First-principles data

| compound | space group | case | theory | remark | result |
|---|---|---|---|---|---|
| Cd<sub>2</sub>Sn<sub>3</sub>ZnO<sub>6</sub> | No. 8 | neutral Zn<sub>i</sub>, 24-atom host supercell, chemical potentials taken from the elemental phases | rVV10 | - | E<sub>form</sub> 0.94 eV |
| HfCo4Ag | F-43m | Cu substituting for Ag, 1 in 4 | r²SCAN+rVV10 | - | electronic DOS in a window of about ±0.4 eV centered on the Fermi energy 0.917 states/eV per atom; spin polarization near E<sub>F</sub> -56.19 %; net spin magnetisation per cell 23.31 Bohr magnetons; highest spin magnetic moment among all atomic sites 1.755 Bohr magnetons |
| InFeF3 | Pm-3m | Pb substituting for In, 1 in 8 | r2SCAN | - | spin polarization near E<sub>F</sub> -98.36 %; net spin magnetisation per cell 31 Bohr magnetons; highest spin magnetic moment among all atomic sites 3.519 Bohr magnetons |
| In<sub>2</sub>SiO<sub>5</sub> | No. 2 | neutral Va<sub>Si</sub> (site 1 of 2), calculated in a cell of 32 atoms | r2SCAN | - | calculated widest band gap in the vicinity of the Fermi level 1.254 eV; calculated occupied-unoccupied gap 1.254 eV |
| TiB (titanium monoboride) | No. 62 | Pb<sub>Ti</sub>, doped with 12.5% lead | r2SCAN | - | lattice constant a 6.219 angstrom; unit cell dimension b 3.071 angstrom; unit-cell edge length c 4.642 angstrom; average distance from the impurity site to the 7 nearest atoms 2.578 angstrom; change in cell volume per atom 4.559 % |
| Ca<sub>2</sub>Y<sub>3</sub>LuO<sub>8</sub> | No. 8 | - | r2SCAN | - | avg. distance from Lu to its 6 NNs 2.255 angstrom; avg. distance from Y to its 6 NNs 2.286 angstrom |
| Rh<sub>2</sub>Ni<sub>3</sub>(10-11) surface | No. 166 | slab thickness = 8.9 Å | r2SCAN | - | magnetic moment per atom 0.83 μB per atom |
| orthorhombic perovskite CaVO<sub>3</sub> | - | - | GAM | - | electronic DOS in a window of about ±0.4 eV centered on the Fermi energy 0.445 states/eV per atom |
| Mg<sub>3</sub>ZnO<sub>4</sub> | No. 15 | neutral Zn<sub>Mg</sub> (site 2 of 2), 32-atom host supercell, chemical potentials taken from the elemental phases | optPBE-vdW | doubtful: it includes the strain energy of another functional's geometry | E<sub>form</sub> 3.10 eV |
| Ba<sub>2</sub>CdSe<sub>3</sub> | No. 62 | In<sub>Cd</sub>, 1/8 substitution | PBEsol | doubtful | ΔE<sub>sub</sub> 0.73 eV |
| Na<sub>2</sub>CaSnBr<sub>6</sub> | No. 146 | Mg<sub>Na</sub> (site 2 of 2), 1/6 substitution | HSE06 | - | calculated widest band gap in the vicinity of the Fermi level 2.224 eV; calculated occupied-unoccupied gap 1.734 eV; net spin magnetisation per cell 1 Bohr magnetons; highest spin magnetic moment among all atomic sites 0.398 Bohr magnetons |
| MgCd<sub>2</sub>ZnTe<sub>4</sub> | No. 25 | neutral Va<sub>Mg</sub>, calculated in a cell of 32 atoms | vdW-DF2 | doubtful: the moment doesn't fit the electron count, so bands are partly filled on this k-mesh | net spin magnetisation per cell 0.575 Bohr magnetons; highest spin magnetic moment among all atomic sites 0.095 Bohr magnetons |
| HfNb<sub>2</sub>TiO<sub>8</sub>(100) surface | No. 35 | slab thickness = 10.1 Å | HSE06 | - | electronic DOS in a window of about ±0.2 eV centered on the Fermi energy 0.107 states/eV per atom; spin polarization near E<sub>F</sub> 79.78 %; highest spin magnetic moment among all atomic sites 0.689 Bohr magnetons |
| SrPd2Al | Pmmn | - | r2SCAN | - | lattice constant a 4.299 angstrom; unit cell dimension b 6.922 angstrom; unit-cell edge length c 5.956 angstrom; D<sub>calc</sub> 6.135 g/cm^3; average nearest-neighbor distance 2.722 angstrom; closest atom–atom distance 2.547 angstrom |
| SrCaTe4 | P4/nbm | - | HSE06 | - | E<sub>form</sub> -1.24 eV/atom |
| PtSSe | No. 12 | freestanding sheet, 2 layers thick | HSE12 | - | E<sub>vac</sub> − E<sub>VBM</sub> 6.02 eV |
| CaLaAuSn | No. 216 | Pb<sub>Sn</sub>, 1/8 substitution | PBEsol+D3 | doubtful: it includes the strain energy of another functional's geometry | ΔE<sub>sub</sub> 0.20 eV |
| YFeCo3B | P6/mmm | Al substituting for B, 1 in 6 | HSE06 | doubtful: it includes the strain energy of another functional's geometry | ΔE<sub>sub</sub> 0.80 eV |
| Mg5Rh4Ga2 | P-1 | (001) surface, 22.4 Å film | optB86b-vdW | - | electronic DOS in a window of about ±0.2 eV centered on the Fermi energy 0.326 states/eV per atom |
| Rb<sub>2</sub>TeSe<sub>2</sub> | No. 36 | - | MS0 | - | hole effective mass (harmonic mean over directions) 1.279 mₑ |
| MgY<sub>3</sub>N | No. 221 | neutral Va<sub>N</sub>, calculated in a cell of 40 atoms | r2SCAN | - | electronic DOS in a window of about ±0.4 eV centered on the Fermi energy 0.796 states/eV per atom |
| BaMnP<sub>2</sub>S<sub>8</sub> | No. 147 | - | r2SCAN | - | hole effective mass (harmonic mean over directions) 1.205 mₑ; highest spin magnetic moment among all atomic sites 3.167 Bohr magnetons |
| CaGaAlS<sub>4</sub> | No. 15 | - | SCAN0 | - | calculated widest band gap in the vicinity of the Fermi level 3.698 eV; calculated occupied-unoccupied gap 3.698 eV |
| Na<sub>2</sub>In<sub>2</sub>GeSe<sub>6</sub> | No. 9 | Al<sub>Ge</sub>, 1/4 substitution | MACE-MPA-0+D3(BJ) (machine-learned potential) | - | ΔE<sub>sub</sub> -1.04 eV |
| LiNbO3-type zinc metatitanate | - | Ir<sub>Ti</sub>, 1/8 substitution | HSE06 | doubtful: it includes the strain energy of another functional's geometry | ΔE<sub>sub</sub> 8.06 eV |
| Mn<sub>2</sub>Ga<sub>5</sub>(100) surface | No. 127 | slab thickness = 8.7 Å | PBEsol+DMFT | - | largest screened d-shell local moment in the paramagnetic phase 3.416 Bohr magnetons; highest instantaneous on-site magnetic moment of the d electrons 3.581 Bohr magnetons |
| K<sub>8</sub>Au<sub>4</sub>P<sub>2</sub>BiSb | No. 44 | - | r2SCAN | - | E<sub>form</sub> -0.58 eV/atom |
| gaspéite (nickel(II) carbonate) | - | neutral O<sub>i</sub>, calculated in a cell of 40 atoms | r2SCAN | not the ground state | net spin magnetisation per cell 16 Bohr magnetons; highest spin magnetic moment among all atomic sites 1.711 Bohr magnetons |
| PtPdAg<sub>14</sub> | No. 38 | neutral Pt<sub>Ag</sub> (site 5 of 7), calculated in a cell of 32 atoms | r2SCAN | - | avg. 1NN radial relaxation around the defect (+ outward, − inward) -0.018 angstrom; largest atomic shift in the host crystal 0.054 angstrom |
| Mn<sub>2</sub>CrGeN(100) surface | No. 140 | slab thickness = 10.3 Å | r2SCAN | - | calculated band-gap energy 0.00 eV |
| PtPd<sub>6</sub>Ag | No. 225 | Fe<sub>Pd</sub>, 1/24 substitution | vdW-DF-C09 | doubtful | electronic DOS in a window of about ±0.4 eV centered on the Fermi energy 1.254 states/eV per atom; net spin magnetisation per cell 6.044 Bohr magnetons |
| AgBiF<sub>4</sub> | No. 123 | - | PBEsol | - | calculated band-gap energy 1.82 eV |